Task: estimate the HSE06+D3 result for monoclinic bismuth disulfide (#12).
Answer: mean nearest-neighbour (NN) distance of bismuth for a coordination number of 5 2.778 Å

Task: estimate the r²SCAN result for orthorhombic Sr2Pd2Au2As2BiSb (#74).
Answer: mean nearest-neighbour (NN) distance of bismuth for a coordination number of 5 2.801 Å